Simulation summary

We ran r2SCAN+rVV10 on Nb₂Se [P4/nmm] (remark: metallic, and in good metals electrons carry most of the heat) and found that its K/G is 1.77, its speed of sound (longitudinal) is 4.34 km s⁻¹, its shear-wave speed c_s is 2.47 km s⁻¹, its average sound velocity is 2.74 km s⁻¹, its θ_D is 306 K and its minimum lattice thermal conductivity κ_min is 0.72 W/mK.

When Tl₃Bi₂NpTe₆ [C2/m] is calculated with r2SCAN+rVV10 shifted to the HSE06 gap, the n(589 nm) at 29° from the a axis is 5.49, the principal refractive index at 589 nm (14° from b) is 5.51 and the n at 589 nm along the indicatrix axis 9° from the crystallographic c axis is 5.73.